Ag1 La1 O1 S1 in Cmme, using the LaAuOS cell parameters | DFT-LDA (remark: without LO-TO splitting) | highest-frequency Γ mode without LO–TO splitting: 462 cm⁻¹
GaAl2N3 (gallium aluminum nitride) in I4/mmm, under biaxial strain of -0.8% in the (001) plane | r2SCAN meta-GGA | mean atomic volume: 8.6 Å3/atom
half-Heusler ZrPtSn | HSE06 hybrid DFT | calculated minimum direct energy gap: 2.160 eV
Ga4SnO8 (gallium tin oxide) in C2/m | GGA-PBEsol (remark: doubtful) | hole effective mass (harmonic mean over directions): 2.803 mₑ
BaMgTl2Cl6 in R-3 | GGA-PBEsol | εs: 11.1
ilmenite-type CaSnO3 | rigid-ion Morse (force field) (remark: without LO-TO splitting) | highest-frequency Γ mode without LO–TO splitting: 736 cm⁻¹
PbTiF6 in Fm-3m, on the lattice of CaTiF6 | GGA-PBEsol (remark: without LO-TO splitting) | highest-frequency Γ mode without LO–TO splitting: 726 cm⁻¹
LaPdMnGe2 (lanthanum palladium manganese germanide) in I-4m2, under biaxial strain of -1% in the (110) plane | HSE06 hybrid DFT | mean atomic volume: 19.5 Å3/atom
Bi1 S1 Sb3 Te5 in R3m | SCAN+rVV10 | E_form: -0.12 eV/atom
Ca-Sc-Ni compound CaSc2Ni3 in P4/mmm | vdW-DF | mean atomic volume: 17.8 Å3/atom
MgIn2P2 (magnesium indium phosphide) in R-3m | GGA-PBEsol | E_form: -0.29 eV/atom
ordered TaW0.5Mo0.5 in P4/mmm | GGA-PBEsol | frequency of the lowest Γ-point optical mode (negative values denote imaginary frequencies): 111.7 cm⁻¹ | phonon-limited in-plane resistivity ρab at 300 K: 4.685 micro-ohm cm | c-axis ρe-ph at 300 K: 4.903 micro-ohm cm | λe-ph: 0.267 | mean free path of electrons at 300 K: 15.86 nm
Sr-Ca-Ag compound SrCa3Ag in Pm-3m | BEEF-vdW (remark: doubtful) | density of electronic states g(E) within roughly 0.2 eV on either side of the Fermi level: 1.209 states/eV per atom
ordered Zr0.75Ti0.25Se2 in Cm | r2SCAN meta-GGA | E_form: -1.41 eV/atom
TiCuB (titanium copper boride) in Cmcm, -2.25% (001) biaxial strain, out-of-plane dimension fixed | DFT-LDA | density of electronic states g(E) within roughly 0.2 eV on either side of the Fermi level: 0.346 states/eV per atom | energy difference ΔE with respect to the unstrained lattice: 16.94 meV atom⁻¹ | average in-plane stress (tensile positive): -12.40 GPa
ordered In0.2Al0.8P0.4As0.6 in R3m | HSE06 hybrid DFT | calculated energy band gap: 1.40 eV